FeSb2O4 (space group P42/mbc) was studied in vdW-DF3-opt2 (remark: the same as without the splitting, since it is a metal in vdW-DF3-opt2), where its highest Γ-point phonon frequency including LO-TO splitting equals 629 cm⁻¹.
When YbTe (Fm-3m) is measured, the zone-centre LO phonon is 145 cm⁻¹ (IR). Within rev-vdW-DF2, YbTe (space group #225) (remark: the same as without the splitting, since it is a metal in rev-vdW-DF2) is found to have a highest Γ-point phonon frequency including LO-TO splitting of 120 cm⁻¹.
thiospinel ZnCr₂S₄ was studied in HSE06, where its highest Γ-point phonon frequency including LO-TO splitting equals 405 cm⁻¹.
In the lab, CeO2 (Fm-3m) shows a zone-centre LO phonon of 597 cm⁻¹ (fluorite). Within BLYP, ceria (CeO₂) is found to have a highest Γ-point phonon frequency including LO-TO splitting of 490 cm⁻¹ and a long-wavelength LO phonon frequency ωLO of 490 cm⁻¹.
ferroelectric NaNO₂ was studied in r2SCAN+D4, where its highest Γ-point phonon frequency including LO-TO splitting equals 1387 cm⁻¹.
Within r2SCAN+D4, cubic perovskite KMgF₃ is found to have a highest Γ-point phonon frequency including LO-TO splitting of 572 cm⁻¹.
orthorhombic PdSe₂ (space group #61) was studied in PBEsol (remark: the same as without the splitting, since it is a metal in PBEsol), where its highest Γ-point phonon frequency including LO-TO splitting equals 196 cm⁻¹.
chalcostibite CuSbS₂ was studied in PBE+D3, where its highest Γ-point phonon frequency including LO-TO splitting equals 347 cm⁻¹.
In experiments on NaBr (Fm-3m), the zone-centre LO phonon is 209 cm⁻¹ (infrared reflectivity oscillator fit). rocksalt NaBr (space group #225) was studied in PBE+D3, where its highest Γ-point phonon frequency including LO-TO splitting equals 211 cm⁻¹ and its long-wavelength LO phonon frequency ωLO equals 211 cm⁻¹.
Within BEEF-vdW, Ti2InC (space group P63/mmc) (remark: the same as without the splitting, since it is a metal in BEEF-vdW) is found to have a highest Γ-point phonon frequency including LO-TO splitting of 619 cm⁻¹.
Experimentally, EuS (Fm-3m) has a zone-centre LO phonon of 278 cm⁻¹ (cubic, 2 K, IR measurement). Within r2SCAN+D4, rocksalt EuS (space group #225) (remark: the same as without the splitting, since it is a metal in r²SCAN+D4) is found to have a highest Γ-point phonon frequency including LO-TO splitting of 201 cm⁻¹.
Within PBE+D3, Ti2AlC MAX phase (space group P63/mmc) (remark: the same as without the splitting, since it is a metal in PBE+D3) is found to have a highest Γ-point phonon frequency including LO-TO splitting of 664 cm⁻¹.